Simulation summary

Compound	Symmetry	Case	Functional	Remark	Result
TiNiSi4	R-3m	(11-20) surface, 7.3 Å film	PBEsol	-	average distance from each atom to its closest neighbor 2.326 Å; vertical distance between the film's topmost and bottommost nuclei 5.518 Å; shortest interatomic contact 2.262 Å
In2AlN3	No. 156	Cd on the Al site, substitution level 1/4	HSEsol	doubtful: a missing or small moment may come from starting with too little spin, or none	theoretical widest gap in the density of states around E_F 1.147 eV; theoretical highest occupied to lowest unoccupied eigenvalue gap 0.000 eV; total magnetization of the cell 0.000 μ_B; max. atomic spin moment m_s 0.001 μ_B
Li2TaNbO6	R3	neutral Nb vacancy, 40-atom cell	WC	-	total magnetization of the cell 5 μ_B; max. atomic spin moment m_s 0.999 μ_B
B2 nickel monoaluminide	No. 221	-	PBEsol	-	density of states N(E) averaged over approximately E_F ± 0.4 eV 0.431 states/eV per atom
ZrPtSe2Te2	No. 6	sheet, 1-layer	PBE+D3(BJ)	doubtful	ionization potential 4.75 eV
hafnium titanate (HfTiO4)	No. 119	N on the O site (next to 1 Hf and 2 Ti), substitution level 1/20	PBE	-	total magnetization of the cell 1 μ_B; max. atomic spin moment m_s 0.553 μ_B
SrCu2Ga	No. 166	-	r2SCAN	-	density of states N(E) averaged over approximately E_F ± 0.2 eV 0.439 states/eV per atom; ⟨v_F⟩ 6.649 10⁵ m/s
GeSi5	No. 164	Bi on the Ge site, substitution level 1/8	r2SCAN	doubtful: it includes the strain energy of another functional's geometry	energy of substitution 1.93 eV
NiClI	No. 160	sheet, 1-layer	PBE+D3(BJ)	-	net magnetization 0.67 Bohr magnetons per atom
Na2ClBr(11-20) surface	No. 166	film 15.9 angstroms in thickness	LDA	-	surface formation energy 0.39 J/m²
1T-tin(IV) selenide	-	In on the Sn site, substitution level 1/9	SevenNet-l3i5+D3(BJ) (machine-learned potential)	-	energy of substitution 0.09 eV
GaAl6P7	No. 8	neutral P vacancy (site 1 of 7), 42-atom supercell, referenced to the pure elements	r2SCAN	-	formation enthalpy 4.76 eV
GeSi9	No. 160	neutral Ar interstitial, Ge-rich environment, 40 atoms per supercell	MS2	doubtful: it includes the strain energy of another functional's geometry	formation enthalpy 5.68 eV
MgScGaO4	R3m	(11-20) surface, 8.3 Å film	PBE	-	ionization potential 5.76 eV
GeSi3O8	No. 81	-	SevenNet-0 (machine-learned potential)	-	V/N 15.8 Å³/atom
HfSe	-	(11-20) film, ~9 Å thick, outermost Se replaced by O	PBEsol	-	work function 4.31 eV